## complex of one oxygen vacancy and 2 fluorine atoms near the interface of amorphous HfO2 on single-layer WS2, 1.1 Å into the amorphous HfO2 from interface 1
HISS results
remark: one site in one model; shallow levels aren't counted
stable charge state across the band gap of monolayer WS2: 0.00 e